DFT results

When the reaction [CH3S]* + Ru(tmm)(CO)3 → [CH3S]Ru(tmm)(CO)2* + CO (Ru(tmm)(CO)3 = tricarbonyl(trimethylenemethane)ruthenium) at a full inhibitor layer of methanethiol (bound by MeSH → CH3S* + ½ H2; 6.1 per nm²), less one molecule per cell, on clean (111) surface of copper (1.48 nm² periodic slab model) is calculated with optB88-vdW//r²SCAN+rVV10 (remark: not checked against measurements; an unconfirmed saddle), the transition-state energy relative to the separated reactants is 0.92 eV and the ETS − EIS, with the adsorbed state as initial state (IS) is 1.85 eV. We ran r²SCAN+rVV10 on a periodic (111) heterostructure of alternating SrTiO3 and CaZrO3 perovskite layers (unstressed stack of alternating 1- and 1-cation-plane slabs, Pc) (remark: not checked against measurements) and found that its mean titanium–ligand distance is 1.966 Å, its minimum bond length around Ti is 1.949 Å, its effective coordination number of Ti is 6, its maximum titanium offset with respect to its site in the ideal structure is 0.02 Å and its maximum oxygen offset with respect to its site in the ideal structure is 0.52 Å. We ran r²SCAN+rVV10 on amorphous HfO2 with an initial OH coverage of 6.7 nm⁻², after substitution of 5.0 OH/nm² by Br (in-plane supercell area: 1.20 nm2) (remark: a rebuilt layer, which a real surface needn't reach; one patch of a glass that a learned potential made) and found that its shift of the vacuum level from the unmodified surface, relative to the potential deep in the slab is 1.98 eV. We ran rev-vdW-DF2 on the reaction between surface-bound Ta(NH)Br2 and one hydrogen adatom to give Ta(NH)Br and HBr, both adsorbed, on the N-terminated (10-11) face of epsilon-phase TaN (remark: this method missed its lab check; a much lower path may exist; only an estimate, as no saddle converged) and found that its activation barrier with respect to the separately adsorbed reactants is 3.79 eV. We ran HSE06 on r²SCAN geometries on a Ga atom (bonded to 4 O; 2.82 Å from the defect) at interstitial H (charge +1; as a hydroxyl; nearest metals In at 2.8 Å, In at 2.8 Å, Ga at 2.8 Å, In at 2.9 Å and Ga at 2.9 Å) in a-InGaZnO4 (low density, 4.75 g/cc) (remark: such values missed their lab check; a learned potential made the glass) and found that its ⁷¹Ga NMR quadrupolar coupling parameter C_Q is 21.4 MHz. We ran ωB97M-V//r²SCAN+rVV10 on SiPh(OMe)3 adsorbed on amorphous SiO2 with 4.1 Si-CH3 per nm² (undissociated, 0.69 molecules/nm²) (remark: not checked against measurements; one small patch, and a learned potential made the glass) and found that its E_ads (negative for stable adsorption) is -0.99 eV. When gaseous NHSiMe3⁻ (singlet, anion of: trimethylsilylaminyl radical) is calculated with ωB97X-D3(BJ), the zero-point energy is 3.335 eV. When the gas-phase reaction WOCl4 + HF → WOFCl3 + HCl is calculated with transition-state theory on PBE0-D3(BJ) (remark: not checked against measurements; the barrier from the reactants' complex may be much higher), the log10(k′/s⁻¹), with k′ the pseudo-first-order rate constant at 100 Pa co-reactant and 200 °C is -0.2, the log10(k′/s⁻¹), with k′ the pseudo-first-order rate constant at 100 Pa co-reactant and 300 °C is 0.4 and the log10(k′/s⁻¹), with k′ the pseudo-first-order rate constant at 100 Pa co-reactant and 400 °C is 0.7.